Task: estimate the DFT-PBEsol result for a (010)-oriented surface of monoclinic GeSi2N4 (P2_1/m, no. 11) (film thickness 5.9 Å).
Answer: conduction band minimum below the vacuum level 4.5 eV